Simulation summary

Sc8Se7S5 in C2; r2SCAN0 (remark: doubtful: it includes the strain energy of another functional's geometry); ΔE_mix vs. Fddd Sc2S3 and Fddd Sc2Se3: 8.469 meV per atom
Sc2SeS2 in No. 43; HSE06 (remark: doubtful: it includes the strain energy of another functional's geometry); ΔE_mix vs. Fddd Sc2S3 and Fddd Sc2Se3: 7.812 meV per atom